According to rev-vdW-DF2//r2SCAN+rVV10, MgCp2 adsorbed on α-quartz SiO2(0001) with 9.7 geminal silanols per nm² (not dissociated, surface concentration 0.70E14 cm-2) (remark: the same calculation in r2SCAN+rVV10 missed its lab check) has an adsorption energy E_ads (negative = exothermic) of -0.38 eV.